trigonal WMoAl10 (P312), Cd_{Al} (site 2 of 5), 1 in 30; r²SCAN; substitutional energy 1.62 eV
GeSi5 (P-1), C substituting for Ge, 1 in 4; GGA-PBEsol (remark: doubtful); substitutional energy 1.69 eV
HfZrTi2S8 (Pm), Cu substituting for Ti (site 1 of 2), 1 in 4; GGA-PBEsol; substitutional energy 4.98 eV
HfSnSe4 (P-3m1), Cl substituting for Se (next to 3 Hf), 1 in 16; PBE+D3(BJ); substitutional energy -0.55 eV
trigonal Mo3CrN4 (P-3m1), Co_{Cr}, 1 in 4; GGA-PBEsol; substitutional energy 1.33 eV
cubic mercury telluride (F-43m), Se_{Te}, 1 in 16; GGA-PBEsol; substitutional energy -0.06 eV
trigonal Ga4Se3S (P3m1), Sb_{Se} (site 2 of 3), 1 in 12; LDA (remark: doubtful: it includes the strain energy of another functional's geometry); substitutional energy 2.06 eV
trigonal Hf3Se4Te2 (P-3m1), S_{Te}, 1 in 8; LDA (remark: doubtful: it includes the strain energy of another functional's geometry); substitutional energy -1.53 eV
monoclinic Ge2N2O (Cm), P_{O}, 1 in 6; GGA-PBE (remark: doubtful: it includes the strain energy of another functional's geometry); substitutional energy 4.27 eV
monoclinic Mg2GeSiN4 (P2_1), C_{N} (site 4 of 4), 1 in 16; vdW-DF (remark: doubtful: it includes the strain energy of another functional's geometry); substitutional energy 3.62 eV
rhombohedral Sc3In2N5 (R-3m), Si_{In}, 1 in 6; PET-OMat-S (machine-learned potential); substitutional energy -0.50 eV
trigonal Ta2NbN3 (P3), Bi_{Nb} (3-fold site), 1 in 6; r²SCAN (remark: doubtful: it includes the strain energy of another functional's geometry); substitutional energy 5.76 eV
trigonal Hf2ZrS6 (P-3m1), As_{S} (site 1 of 3), 1 in 24; PBE+D3(BJ); substitutional energy 2.78 eV
rock-salt LaTe (Fm-3m), Hf substituting for La, 1 in 16; PET-MAD-S 1.6 (machine-learned potential); substitutional energy 3.35 eV
ScSbSeTe2, Pb_{Sb} in a sheet, 1 in 7; r²SCAN (remark: doubtful); substitutional energy -0.84 eV
Hf3Nb3Al2C4 (P-3m1), N substituting for C (next to 6 Nb), 1 in 12; PET-MAD-S 1.6 (machine-learned potential); substitutional energy -0.78 eV
SnSi2C3 (Imm2), B substituting for C (4-fold site), 1 in 15; GGA-PBE; substitutional energy 1.22 eV
antifluorite magnesium silicide, Ag_{Mg}, 1 in 32; PET-OMAD-S (machine-learned potential); substitutional energy 0.53 eV
cubic gallium nitride, Se_{N}, 1 in 16; r²SCAN (remark: doubtful); substitutional energy 3.24 eV
Ag2Se (P212121), S substituting for Se, 1 in 8; LAK (remark: doubtful: it includes the strain energy of another functional's geometry); substitutional energy 0.00 eV
HfTi3Si3Ge (Pm), Zr substituting for Ti (site 3 of 3), 1 in 12; GGA-PBE; substitutional energy -0.29 eV
hexagonal KTiPBr2 (P-6m2), Sn_{P}, 1 in 7; r²SCAN; substitutional energy 0.69 eV
trigonal MgCdZnO3 (P3m1), F_{O} (next to 3 Cd and 3 Zn), 1 in 12; GGA-PBEsol; substitutional energy -0.03 eV
rhombohedral CdSiN2 (R3m), Ag_{Cd}, 1 in 7; PW91 (remark: doubtful: it includes the strain energy of another functional's geometry); substitutional energy 1.20 eV